Calculated properties

NiFe (space group P-6m2), (11-20) surface, 6.2 Å film | r²SCAN (remark: doubtful: it includes the strain energy of another functional's geometry) | specific surface energy: 2.2 J m-2
C54 TiSi$_2$(001) surface (space group Fddd), 4.2 Å film | GGA-PBEsol | specific surface energy: 2.1 J m-2
trigonal indium gallium phosphide (InGaP$_2$) (space group P3m1), (11$\bar{2}$0) facet, 4.0 Å film | PBEsol+D3(BJ) (remark: doubtful: it includes the strain energy of another functional's geometry) | specific surface energy: 0.8 J m-2
cubic intermetallic Au$_3$Zn(111) surface (space group Pm$\bar{3}$m), 4.6 Å film | GGA-PBE (remark: doubtful: it includes the strain energy of another functional's geometry) | specific surface energy: 0.5 J m-2
monoclinic TiGe$_2$O$_6$(001) surface (space group C2/c), 10.5 Å film | PET-OMat-S (machine-learned potential) | specific surface energy: 1.1 J m-2
WC-type MoN (space group P-6m2), (11-20) surface, 8.6 Å film | GGA-PBE | specific surface energy: 1.8 J m-2
tetragonal beryllium zinc oxide (BeZnO$_2$) (space group I$\bar{4}$2d), (110) facet, 7.5 Å film | GGA-PBEsol | specific surface energy: 1.3 J m-2
HfZr3 (space group P-6m2), (11-20) surface, 7.9 Å film | GGA-PBEsol | specific surface energy: 1.9 J m-2
trigonal PdTeSe(11$\bar{2}$0) surface (space group P3m1), 7.8 Å film | PET-MAD-S 1.6 (machine-learned potential) | specific surface energy: 0.7 J m-2
tetragonal Hg$_2$MgSeTe$_2$(100) surface (space group I$\bar{4}$m2), 9.2 Å film | PET-OMAD-S (machine-learned potential) | specific surface energy: 0.2 J m-2
alpha-Co(0001) surface, 10.1 Å film | MACE-MPA-0 (machine-learned potential) | specific surface energy: 2.3 J m-2; vs experimental value: Co (β (HCP), P63/mmc): mean surface energy 2.1 J/m²
AlB2-type MoB$_2$(11$\bar{2}$0) surface, 9.1 Å film | r²SCAN | specific surface energy: 2.2 J m-2